Calculated properties

Within AM05, MoSiC2 (space group P-4m2) (under biaxial strain of +3% in the (001) plane, other dimensions fixed) is found to have a density of states within about 0.2 eV of the Fermi level of 0.651 states/eV per atom, a mean Fermi velocity of 4.006 10⁵ m/s, an energy relative to the unstrained cell of 27.46 meV/atom and a mean in-plane stress, positive in tension of 11.92 GPa. Within LDA, corundum V2O3 (space group R-3c) (-0.75% biaxial strain in the (0001) plane) (remark: doubtful) is found to have a density of states within about 0.2 eV of the Fermi level of 0.582 states/eV per atom and a spin polarisation near the Fermi level of -5.64 %. Mn2NiGaAl4 (space group Pmmm) was studied in LDA, where its density of states within about 0.2 eV of the Fermi level equals 0.462 states/eV per atom, its spin polarisation near the Fermi level equals -13.05 % and its largest spin moment on one atom equals 2.779 μB. V2W2CN3 (space group Pmm2) was studied in PW91, where its density of states within about 0.2 eV of the Fermi level equals 0.308 states/eV per atom. CoIr3 (space group Pmmm) was studied in r²SCAN, where its density of states within about 0.2 eV of the Fermi level equals 0.914 states/eV per atom, its spin polarisation near the Fermi level equals -9.61 % and its largest spin moment on one atom equals 1.789 μB. CuGe2TiO5 (space group P3m1) was studied in LDA (remark: doubtful), where its density of states within about 0.2 eV of the Fermi level equals 0.221 states/eV per atom. Within PBE, GaAs (space group P6_3/mmc) is found to have a density of states within about 0.2 eV of the Fermi level of 0.445 states/eV per atom, a mean Fermi velocity of 8.481 10⁵ m/s and an energy relative to the wurtzite structure of 323.4 meV/atom. Within r²SCAN+rVV10, LaPbAlNbO6 (space group F-43m) (-3% biaxial strain in the (001) plane) is found to have a density of states within about 0.2 eV of the Fermi level of 0.467 states/eV per atom.